Task: estimate the r²SCAN result for orthorhombic Ba1 Pt2 Zn3 (Cmcm).
Answer: ρλ along the worst axis 31.6 ×10⁻¹⁶ Ω m²

Task: estimate the r²SCAN result for SrW6S8 (R-3).
Answer: ρλ along the worst axis 50.4 ×10⁻¹⁶ Ω m²

Q: What does r²SCAN give for monoclinic Ge1 Pd4 Sn3 (Pm)?
A: The ρλ along the worst axis is 21.3 ×10⁻¹⁶ Ω m².

Q: What does r²SCAN give for orthorhombic In2 Ir1 (Fddd)?
A: The ρλ along the worst axis is 16.0 ×10⁻¹⁶ Ω m².

Task: estimate the r2SCAN+rVV10 result for monoclinic La2 Sb4 Sc1 Y1 (P2/m).
Answer: ρλ along the worst axis 110 ×10⁻¹⁶ Ω m²

Q: What does r²SCAN give for orthorhombic La12 Ni5 Sn1 (Immm)?
A: The ρλ along the worst axis is 31.0 ×10⁻¹⁶ Ω m².

Task: estimate the r²SCAN result for hexagonal Al3 Au1 Co2 Zr3 (P$\bar{6}$2m).
Answer: ρλ along the worst axis 414 ×10⁻¹⁶ Ω m²

Task: estimate the r²SCAN result for trigonal Ba3 Eu1 Nb2 O9 (P$\bar{3}$m1).
Answer: ρλ along the worst axis 112 ×10⁻¹⁶ Ω m² and degree of spin polarization of the current 100 %

Task: estimate the r²SCAN result for rhombohedral Fe1 Mn1 Mo1 (R$\bar{3}$m).
Answer: ρλ along the worst axis 25.9 ×10⁻¹⁶ Ω m² and degree of spin polarization of the current 3 %

Task: estimate the r2SCAN+rVV10 result for tetragonal Ag1 Ca2 N1 Sr1 (P4/mmm).
Answer: ρλ along the worst axis 21.5 ×10⁻¹⁶ Ω m²

Task: estimate the r²SCAN result for orthorhombic Al1 Ta2 Zn1 (Amm2).
Answer: ρλ along the worst axis 42.3 ×10⁻¹⁶ Ω m²

Q: What does r²SCAN give for Sr3Rh2Sn7 (Cmmm)?
A: The ρλ along the worst axis is 52.6 ×10⁻¹⁶ Ω m².

Task: estimate the r²SCAN result for tetragonal Ag1 Y5 (P4/mmm).
Answer: ρλ along the worst axis 70.4 ×10⁻¹⁶ Ω m² and degree of spin polarization of the current -13 %

Q: What does r2SCAN+rVV10 give for rhombohedral Cr1 Se8 V3 (R$\bar{3}$m)?
A: The ρλ along the worst axis is 137 ×10⁻¹⁶ Ω m² and the degree of spin polarization of the current is -44 %.

Task: estimate the r²SCAN result for tetragonal Cu2 Ge4 Ti1 Zr1 (P4mm).
Answer: ρλ along the worst axis 20.6 ×10⁻¹⁶ Ω m²

Task: estimate the r²SCAN result for tetragonal Pd12 Sr1 (I4/mmm).
Answer: ρλ along the worst axis 13.5 ×10⁻¹⁶ Ω m²

Task: estimate the r²SCAN result for triclinic Au7 In4 Pd1 (P$\bar{1}$).
Answer: ρλ along the worst axis 16.9 ×10⁻¹⁶ Ω m²

Q: What does r2SCAN+rVV10 give for monoclinic Fe1 Te1 Y3 (P2$_{1}$/m)?
A: The ρλ along the worst axis is 98.3 ×10⁻¹⁶ Ω m².

Task: estimate the r²SCAN result for monoclinic V3 W2 (C2/m).
Answer: ρλ along the worst axis 7.51 ×10⁻¹⁶ Ω m²

Q: What does r²SCAN give for orthorhombic In3 Y3 Zn2 (Cmcm)?
A: The ρλ along the worst axis is 49.7 ×10⁻¹⁶ Ω m² and the degree of spin polarization of the current is -1 %.

Q: What does r²SCAN give for CaMg2Ge2 (P4/nmm)?
A: The ρλ along the worst axis is 282 ×10⁻¹⁶ Ω m².

Q: What does r²SCAN give for rhombohedral Cr3 Si1 Ta2 (R$\bar{3}$m)?
A: The ρλ along the worst axis is 24.0 ×10⁻¹⁶ Ω m².

Task: estimate the r²SCAN result for monoclinic Ga1 Mn4 V1 (C2/m).
Answer: ρλ along the worst axis 29.0 ×10⁻¹⁶ Ω m²

Task: estimate the r²SCAN result for Na3CeRh2Se6 (C2/m).
Answer: ρλ along the worst axis 305 ×10⁻¹⁶ Ω m² and degree of spin polarization of the current 75 %

Q: What does r²SCAN give for Hf3TiAs4 (P3m1)?
A: The ρλ along the worst axis is 48.3 ×10⁻¹⁶ Ω m².

Q: What does r²SCAN give for tetragonal Ga4 Pd1 (P$\bar{4}$2$_{1}$c)?
A: The ρλ along the worst axis is 19.0 ×10⁻¹⁶ Ω m².

Q: What does r²SCAN give for rhombohedral Hf1 Rh4 Sc3 (R$\bar{3}$m)?
A: The ρλ along the worst axis is 11.1 ×10⁻¹⁶ Ω m².

Task: estimate the r²SCAN result for tetragonal Cu1 Zr4 (I4/m).
Answer: ρλ along the worst axis 14.9 ×10⁻¹⁶ Ω m²

Task: estimate the r²SCAN result for tetragonal Ga4 Nb1 Rh5 (P4/mmm).
Answer: ρλ along the worst axis 20.4 ×10⁻¹⁶ Ω m²

Task: estimate the r²SCAN result for monoclinic Am4 Cu4 K2 S9 (C2/m).
Answer: ρλ along the worst axis 117 ×10⁻¹⁶ Ω m² and degree of spin polarization of the current 100 %

Task: estimate the r²SCAN result for TbRhSn (P-62m).
Answer: ρλ along the worst axis 26.4 ×10⁻¹⁶ Ω m²

Q: What does r²SCAN give for tetragonal Fe4 Pd15 Zn1 (P4/mmm)?
A: The ρλ along the worst axis is 14.6 ×10⁻¹⁶ Ω m² and the degree of spin polarization of the current is 62 %.